Computed values

Compound & System & Theory & Remark & Isotropic ¹¹⁵In hyperfine coupling a [MHz] & Axial ¹¹⁵In hyperfine coupling b (A∥ = a + 2b) [MHz] \\
\hline
c-indium oxide & O–Hf defect pair (O_i–Hf_In), charge 0, spin 1/2, on the In site with 6 O at a mean 2.19 Å, about C1 symmetry, nucleus: In with 6 O at 2.13 to 2.27 Å, 3.11 Å from the atom with the most spin & PBEsol on HSE06 geometries & this charge is never the stable one; the isotropic part lacks core polarization & -49.3 & -1.10 \\